Relaxed structures from a DFT study of Al on Y's site next to a vacancy of Y in Y2O3 (Ia-3)

They can include metastable forms and reference structures, such as a clean host or a free molecule. Learned potentials proposed many of the starting structures, and made any amorphous part.

A periodic cell (AlO96Y62, charge -3), relaxed in HSE06:
159
Lattice="0 -10.5872 -10.5872 10.5872 0 10.5872 -10.5872 -10.5872 0" pbc="T T T"
O -1.702 -11.851 -9.406
O -4.177 -14.287 -9.311
O -6.585 -16.957 -8.987
Y -0.344 -10.591 -7.964
Y -7.978 -18.499 -7.944
Y -4.959 -15.886 -7.919
Y -2.655 -13.227 -7.931
O -6.571 -14.714 -6.879
O -4.045 -11.733 -6.875
O 1.224 -9.394 -6.903
O -1.187 -12.171 -6.556
O -4.118 -17.451 -6.522
O -6.658 -19.144 -6.406
O -9.062 -17.09 -6.425
O -3.704 -14.601 -6.427
O -1.643 -9.286 -6.43
Y -5.301 -13.231 -5.623
Y -0.012 -7.931 -5.628
Y 2.749 -10.174 -5.432
Y -2.613 -16.217 -5.301
Y -7.947 -15.536 -5.274
Y -2.649 -10.919 -5.289
Y 0.02 -13.24 -4.981
Y -5.309 -18.48 -4.915
O -3.66 -19.91 -4.154
O 1.664 -11.829 -4.214
O -6.904 -17.098 -4.07
O -1.603 -14.605 -4.123
O -3.703 -9.306 -4.096
O -1.134 -17.487 -4.037
O -6.445 -14.268 -4.008
O -4.135 -12.185 -4.016
O 1.16 -8.953 -4.029
O -1.191 -6.903 -3.99
O -3.99 -17.006 -3.658
O -9.323 -14.734 -3.673
O -1.268 -11.721 -3.69
O 4.041 -9.417 -3.673
O 1.279 -14.684 -3.62
Y -2.626 -18.536 -2.66
Y -0.326 -15.876 -2.657
Y -2.628 -13.231 -2.654
Y 2.656 -13.198 -2.691
Y 0.359 -10.57 -2.691
Y 5.651 -10.59 -2.688
Y 2.645 -7.942 -2.653
Y -5.631 -15.863 -2.613
Y -7.933 -13.238 -2.596
Y -4.956 -10.6 -2.625
Y -2.675 -7.94 -2.607
Y -0.358 -5.288 -2.607
O -1.265 -20.032 -1.608
O 1.273 -17.057 -1.611
O -3.995 -14.707 -1.597
O -6.55 -11.773 -1.609
O 4.037 -11.723 -1.599
O -1.304 -9.46 -1.582
O 1.245 -6.491 -1.611
O -1.143 -14.281 -1.279
O -9.428 -12.233 -1.312
O 1.158 -12.169 -1.299
O 6.458 -8.985 -1.29
O 4.149 -6.914 -1.277
O -1.213 -3.685 -1.265
O -1.587 -17.167 -1.172
O 3.672 -14.589 -1.171
O -3.652 -11.86 -1.183
O 6.89 -11.858 -1.189
O 1.591 -9.327 -1.163
O -4.164 -9.003 -1.19
O -6.867 -14.611 -1.119
O -1.623 -6.571 -1.128
Y 5.286 -13.233 -0.357
Y 0.022 -18.556 -0.345
Y -5.259 -13.197 -0.299
Y -0.023 -7.969 -0.334
Y 2.637 -16.213 -0.008
Y -2.638 -15.557 -0.016
Y 2.652 -10.929 -0.014
Y -2.719 -10.27 0.048
Y 7.934 -10.243 -0.002
Y 2.615 -5.648 0.011
Y -2.667 -4.946 0.027
Y -7.867 -10.914 0.139
Y 0.018 -13.228 0.314
Y 5.293 -7.941 0.336
Y -5.388 -7.968 0.411
Y 0.04 -2.617 0.37
O 1.356 -4.205 0.928
O -7.114 -9.1 1.031
O -1.588 -11.874 1.135
O 3.702 -9.336 1.146
O 6.907 -6.584 1.137
O 1.616 -14.581 1.156
O -5.927 -11.76 1.196
O -3.709 -6.613 1.196
O 1.096 -17.411 1.252
O -4.106 -14.311 1.271
O 4.135 -12.194 1.269
O -1.263 -9.007 1.28
O 9.402 -8.963 1.263
O 1.169 -7.022 1.266
O 1.126 -0.962 1.41
O -1.242 -14.738 1.557
O 1.271 -11.736 1.588
O 6.555 -9.432 1.604
O 4.028 -6.476 1.6
O -1.355 -4.136 1.642
O -4.243 -9.553 1.851
Y -2.596 -13.296 2.627
Al -5.269 -10.932 2.609
Y -0.358 -10.599 2.641
Y 4.947 -10.589 2.648
Y 2.651 -7.951 2.641
Y 7.934 -7.934 2.647
Y 0.341 -5.269 2.606
Y 0.338 -15.864 2.655
Y 2.647 -13.23 2.65
Y -2.716 -7.978 2.711
Y 5.614 -5.29 2.666
O -3.912 -11.752 3.503
O 1.272 -9.469 3.68
O -1.288 -6.511 3.67
O 9.289 -6.425 3.692
O 4.144 -4.274 3.846
O 1.164 -14.244 4.029
O -1.128 -12.212 4.018
O 4.148 -8.999 4.033
O 6.449 -6.905 4.035
O 4.209 -0.778 4.004
O 3.683 -11.857 4.134
O -1.593 -9.348 4.141
O 1.634 -6.628 4.117
O 6.949 -4.001 4.133
O 0.923 -3.923 4.162
Y 5.223 -2.617 4.823
Y 0.016 -7.945 4.924
Y 2.613 -4.918 5.218
Y -2.65 -10.961 5.268
Y 2.646 -10.244 5.3
Y 7.925 -5.636 5.306
Y 0.012 -13.236 5.661
Y 5.276 -7.923 5.652
O 1.623 -11.867 6.451
O 3.67 -6.555 6.462
O 8.99 -4.033 6.461
O 6.456 -1.612 6.496
O 1.168 -8.99 6.553
O 4.133 -3.609 6.552
O -1.275 -11.751 6.886
O 4.029 -9.432 6.903
O 6.544 -6.448 6.918
Y 4.908 -5.264 7.914
Y 7.925 -2.658 7.926
Y 0.375 -10.608 7.963
Y 2.65 -7.952 7.956
O 6.539 -4.133 8.98
O 4.142 -6.878 9.32
O 1.607 -9.345 9.395

A periodic cell (AlO96Y62, charge -3), relaxed in DD-r2SCAN (26.7% exact exchange):
159
Lattice="0 -10.5661 -10.5661 10.5661 0 10.5661 -10.5661 -10.5661 0" pbc="T T T"
O -1.697 -11.832 -9.389
O -4.166 -14.262 -9.294
O -6.571 -16.925 -8.971
Y -7.963 -18.464 -7.933
Y -4.949 -15.858 -7.905
Y -2.648 -13.206 -7.915
Y -0.341 -10.573 -7.948
O -6.556 -14.688 -6.867
O -4.035 -11.714 -6.864
O 1.22 -9.376 -6.892
O -4.106 -17.42 -6.511
O -1.185 -12.15 -6.543
O -6.642 -19.106 -6.398
O -9.042 -17.059 -6.415
O -3.694 -14.576 -6.415
O -1.639 -9.271 -6.42
Y -5.288 -13.209 -5.612
Y -0.011 -7.918 -5.617
Y 2.744 -10.158 -5.425
Y -2.603 -16.186 -5.293
Y -7.928 -15.512 -5.266
Y -2.643 -10.898 -5.28
Y 0.022 -13.215 -4.974
Y -5.294 -18.447 -4.91
O 1.664 -11.807 -4.209
O -3.65 -19.874 -4.15
O -6.886 -17.068 -4.064
O -1.596 -14.579 -4.116
O -3.694 -9.292 -4.089
O -1.128 -17.456 -4.032
O -6.43 -14.243 -4.002
O -4.125 -12.165 -4.01
O 1.161 -8.939 -4.025
O -1.187 -6.893 -3.983
O -3.977 -16.976 -3.654
O -9.302 -14.709 -3.667
O -1.263 -11.701 -3.685
O 4.035 -9.404 -3.67
O 1.28 -14.657 -3.615
Y -2.616 -18.504 -2.659
Y -0.32 -15.849 -2.655
Y -2.62 -13.208 -2.651
Y 2.654 -13.173 -2.688
Y 0.358 -10.551 -2.687
Y 5.64 -10.574 -2.687
Y 2.643 -7.931 -2.651
Y -5.613 -15.835 -2.611
Y -7.916 -13.218 -2.593
Y -4.946 -10.583 -2.621
Y -2.669 -7.928 -2.602
Y -0.353 -5.282 -2.602
O -1.259 -19.997 -1.607
O 1.274 -17.028 -1.611
O -3.984 -14.681 -1.596
O -6.534 -11.756 -1.607
O 4.032 -11.703 -1.599
O -1.3 -9.447 -1.58
O 1.245 -6.483 -1.61
O -1.138 -14.257 -1.279
O -9.406 -12.212 -1.309
O 1.159 -12.149 -1.3
O 6.448 -8.971 -1.292
O 4.143 -6.905 -1.278
O -1.209 -3.68 -1.264
O -1.58 -17.138 -1.173
O 3.666 -14.562 -1.172
O -3.643 -11.84 -1.183
O 6.879 -11.838 -1.19
O 1.59 -9.313 -1.164
O -4.155 -8.989 -1.189
O -6.849 -14.588 -1.12
O -1.617 -6.562 -1.127
Y 5.279 -13.21 -0.357
Y 0.027 -18.525 -0.344
Y -5.246 -13.176 -0.298
Y -0.021 -7.958 -0.333
Y 2.634 -16.182 -0.011
Y -2.629 -15.532 -0.02
Y 2.649 -10.91 -0.017
Y -2.716 -10.255 0.05
Y 7.921 -10.229 -0.006
Y 2.615 -5.642 0.007
Y -2.66 -4.942 0.025
Y -7.848 -10.899 0.136
Y 0.02 -13.205 0.308
Y 5.286 -7.931 0.33
Y -5.374 -7.956 0.408
Y 0.039 -2.616 0.367
O 1.356 -4.202 0.92
O -7.1 -9.085 1.025
O -1.584 -11.853 1.131
O 3.697 -9.322 1.141
O 6.896 -6.574 1.132
O 1.095 -17.379 1.246
O 1.615 -14.556 1.151
O -5.901 -11.731 1.192
O -3.7 -6.603 1.191
O -4.093 -14.287 1.265
O 4.129 -12.174 1.264
O -1.258 -8.993 1.275
O 9.385 -8.949 1.258
O 1.17 -7.013 1.261
O 1.126 -0.965 1.408
O -1.237 -14.711 1.551
O 1.271 -11.717 1.582
O 6.544 -9.417 1.597
O 4.025 -6.47 1.594
O -1.349 -4.132 1.636
O -4.233 -9.536 1.848
Y 0.338 -15.835 2.647
Y -2.589 -13.272 2.619
Y 2.644 -13.207 2.642
Al -5.252 -10.908 2.601
Y -0.353 -10.581 2.633
Y 4.942 -10.573 2.639
Y 2.651 -7.94 2.634
Y 7.921 -7.922 2.638
Y 0.344 -5.265 2.597
Y -2.708 -7.967 2.703
Y 5.604 -5.283 2.656
O -3.903 -11.729 3.489
O 1.273 -9.455 3.67
O -1.281 -6.502 3.659
O 9.272 -6.415 3.682
O 4.135 -4.267 3.83
O 1.165 -14.219 4.019
O -1.124 -12.192 4.007
O 4.143 -8.986 4.022
O 6.439 -6.894 4.025
O 4.208 -0.771 3.987
O 3.679 -11.837 4.122
O -1.586 -9.334 4.13
O 1.634 -6.619 4.106
O 6.936 -3.995 4.122
O 0.92 -3.918 4.151
Y 5.213 -2.611 4.807
Y 0.019 -7.933 4.913
Y 2.609 -4.912 5.206
Y -2.644 -10.941 5.252
Y 2.644 -10.23 5.287
Y 7.91 -5.626 5.293
Y 0.014 -13.214 5.646
Y 5.268 -7.911 5.636
O 1.623 -11.849 6.436
O 3.663 -6.545 6.446
O 8.974 -4.029 6.446
O 1.169 -8.977 6.538
O 4.128 -3.605 6.533
O 6.444 -1.614 6.477
O -1.27 -11.731 6.869
O 4.024 -9.417 6.887
O 6.532 -6.439 6.902
Y 0.375 -10.593 7.945
Y 2.649 -7.941 7.938
Y 4.902 -5.256 7.895
Y 7.911 -2.656 7.907
O 6.528 -4.129 8.96
O 4.137 -6.867 9.298
O 1.608 -9.333 9.374

A periodic cell (AlO96Y62, charge -3), relaxed in r2SCAN:
159
Lattice="0 -10.6089 -10.6089 10.6089 0 10.6089 -10.6089 -10.6089 0" pbc="T T T"
O -1.702 -11.881 -9.429
O -4.184 -14.319 -9.33
O -6.599 -16.992 -9.007
Y -7.994 -18.54 -7.964
Y -0.34 -10.617 -7.981
Y -4.969 -15.922 -7.937
Y -2.658 -13.258 -7.948
O -6.584 -14.749 -6.896
O -4.049 -11.759 -6.892
O 1.229 -9.417 -6.92
O -1.186 -12.199 -6.572
O -4.126 -17.49 -6.539
O -6.66 -19.193 -6.431
O -9.077 -17.131 -6.439
O -3.708 -14.633 -6.439
O -1.645 -9.306 -6.444
Y -5.309 -13.262 -5.635
Y -0.011 -7.95 -5.639
Y 2.756 -10.204 -5.447
Y -2.615 -16.251 -5.314
Y -7.96 -15.574 -5.287
Y -2.653 -10.942 -5.302
Y 0.023 -13.269 -4.996
Y -5.315 -18.523 -4.93
O -3.664 -19.953 -4.168
O 1.671 -11.857 -4.228
O -6.915 -17.141 -4.085
O -1.602 -14.636 -4.137
O -3.708 -9.327 -4.109
O -1.131 -17.527 -4.046
O -6.454 -14.302 -4.016
O -4.143 -12.215 -4.025
O 1.164 -8.975 -4.039
O -1.19 -6.922 -3.998
O -3.991 -17.042 -3.668
O -9.338 -14.771 -3.682
O -1.27 -11.747 -3.7
O 4.049 -9.444 -3.686
O 1.287 -14.719 -3.631
Y -2.627 -18.579 -2.669
Y -0.321 -15.912 -2.665
Y -2.63 -13.261 -2.662
Y 2.665 -13.227 -2.7
Y 0.358 -10.594 -2.698
Y 5.662 -10.616 -2.698
Y 2.654 -7.963 -2.662
Y -5.636 -15.9 -2.622
Y -7.947 -13.271 -2.604
Y -4.967 -10.626 -2.633
Y -2.679 -7.961 -2.613
Y -0.354 -5.303 -2.614
O -1.266 -20.08 -1.614
O 1.281 -17.095 -1.618
O -3.999 -14.743 -1.603
O -6.563 -11.801 -1.616
O 4.046 -11.748 -1.605
O -1.308 -9.488 -1.586
O 1.252 -6.506 -1.616
O -1.141 -14.315 -1.287
O -9.447 -12.261 -1.315
O 1.161 -12.198 -1.307
O 6.472 -9.007 -1.299
O 4.162 -6.933 -1.285
O -1.21 -3.695 -1.271
O -1.587 -17.209 -1.175
O 3.681 -14.619 -1.175
O -3.657 -11.89 -1.185
O 6.908 -11.888 -1.192
O 1.596 -9.348 -1.167
O -4.174 -9.025 -1.197
O -6.878 -14.645 -1.122
O -1.624 -6.59 -1.13
Y 5.3 -13.263 -0.357
Y 0.026 -18.599 -0.345
Y -5.268 -13.23 -0.299
Y -0.021 -7.99 -0.334
Y 2.644 -16.246 -0.011
Y -2.64 -15.596 -0.019
Y 2.659 -10.953 -0.017
Y -2.727 -10.296 0.049
Y 7.953 -10.271 -0.005
Y 2.625 -5.663 0.008
Y -2.67 -4.962 0.025
Y -7.879 -10.943 0.136
Y 0.02 -13.258 0.309
Y 5.308 -7.962 0.331
Y -5.395 -7.987 0.407
Y 0.041 -2.627 0.368
O 1.368 -4.213 0.931
O -7.127 -9.122 1.03
O -1.591 -11.903 1.134
O 3.712 -9.357 1.144
O 6.924 -6.603 1.134
O 1.621 -14.613 1.153
O -5.93 -11.781 1.196
O -3.714 -6.63 1.193
O 1.098 -17.45 1.253
O -4.113 -14.344 1.273
O 4.147 -12.224 1.271
O -1.262 -9.028 1.282
O 9.427 -8.986 1.265
O 1.173 -7.04 1.268
O 1.137 -0.973 1.419
O -1.244 -14.773 1.557
O 1.278 -11.762 1.589
O 6.573 -9.457 1.604
O 4.038 -6.493 1.601
O -1.355 -4.152 1.643
O -4.251 -9.574 1.853
Y -2.6 -13.326 2.631
Al -5.275 -10.952 2.612
Y -0.355 -10.623 2.644
Y 2.661 -7.972 2.645
Y 7.953 -7.954 2.649
Y 0.344 -5.286 2.608
Y 0.338 -15.899 2.658
Y 2.655 -13.26 2.653
Y 4.963 -10.615 2.65
Y -2.719 -7.998 2.714
Y 5.625 -5.304 2.667
O -3.917 -11.773 3.506
O 1.28 -9.494 3.684
O -1.289 -6.525 3.674
O 9.308 -6.439 3.697
O 4.146 -4.281 3.842
O 1.167 -14.277 4.034
O -1.126 -12.242 4.022
O 4.162 -9.022 4.037
O 6.462 -6.922 4.039
O 4.217 -0.783 4.002
O 3.693 -11.887 4.141
O -1.593 -9.369 4.149
O 1.641 -6.647 4.126
O 6.962 -4.009 4.143
O 0.929 -3.929 4.162
Y 5.234 -2.623 4.829
Y 0.019 -7.965 4.934
Y 2.62 -4.933 5.227
Y -2.654 -10.985 5.275
Y 2.654 -10.272 5.308
Y 7.942 -5.648 5.315
Y 0.014 -13.267 5.668
Y 5.289 -7.943 5.658
O 1.63 -11.898 6.46
O 3.679 -6.574 6.469
O 9.01 -4.044 6.47
O 6.468 -1.62 6.507
O 1.171 -9.013 6.567
O 4.147 -3.621 6.562
O -1.277 -11.777 6.898
O 4.038 -9.457 6.915
O 6.561 -6.463 6.93
Y 4.922 -5.278 7.927
Y 7.943 -2.667 7.939
Y 0.376 -10.635 7.977
Y 2.659 -7.973 7.97
O 6.557 -4.148 8.996
O 4.155 -6.895 9.334
O 1.615 -9.37 9.416
